Within HSE06 on r²SCAN geometries, GaAs (F-43m) with Y on 6.25% of the Ga sites (1.4×10²¹ cm⁻³) (periodic array of neutral dopants, at the undoped r2SCAN lattice, no spin-orbit coupling) (remark: not checked against measurements) is found to have an energy of the L valley above the CBM (undoped) of 0.414 eV and a doping-induced change in the conduction valley offset EL − Ec of -0.070 eV. AlSb (F-43m) with Se on 1.56% of the Sb sites (2.7×10²⁰ cm⁻³) (periodic array of neutral dopants, at the undoped r2SCAN+rVV10 lattice, no spin-orbit coupling) was studied in LAK on r²SCAN geometries (remark: not checked against measurements; its carriers are neither clearly free nor bound), where its energy of the L valley above the CBM (undoped) equals 0.216 eV and its energy of the zone-centre electron valley measured from the conduction-band edge, without doping equals 0.706 eV. Within LAK on r²SCAN geometries, ZnTe (F-43m) at a substitutional Ga doping level of 5.6×10²⁰ cm⁻³ (Zn-site dopant fraction x = 3.12%) (without spin-orbit coupling, r2SCAN+rVV10 cell size and shape kept as before doping, periodically spaced neutral dopants) (remark: not checked against measurements) is found to have an energy of the L valley above the CBM (undoped) of 0.255 eV. GaSb (F-43m) at a substitutional O doping level of 5.5×10²⁰ cm⁻³ (Sb-site dopant fraction x = 3.12%) (neutral dopant array, unrelaxed cell (undoped r2SCAN+rVV10 lattice), site symmetry 3m, SOC off) was studied in TASK on r²SCAN geometries (remark: not checked against measurements; another form is close in energy, and other methods may prefer it; its carriers are neither clearly free nor bound), where its energy of the L valley above the CBM (undoped) equals 0.225 eV and its EΔ − E_CBM (undoped, valley at k = 0.81 kX) equals 0.684 eV.